Calculated properties

crystal	system	method	remark	vacancy-hop activation energy relative to Zr self-diffusion (migration barrier difference minus binding energy) [eV]
niobium in place of an zirconium atom in amorphous Cu50Zr50	avg. over sites	r2SCAN	this method missed its lab check; a learned potential made the glass; only 1 site gave a value; sites were chosen for an easy hop of the host's atom	0.59
sodium in place of an zirconium atom in amorphous Zr41Si11N48	avg. over sites	RPBE on r2SCAN geometries	not checked against measurements; a learned potential made the glass; other atoms move most in some hops; some hops don't start from their lowest state; some hops differ from the host atom's; sites were chosen for an easy hop of the host's atom	-1.17
Ti on Zr's site in amorphous Cu50Zr50	mean over sites	r2SCAN	this method missed its lab check; a learned potential made the glass; the electronic state varies in some hops; only 1 site gave a value; sites were chosen for an easy hop of the host's atom	0.47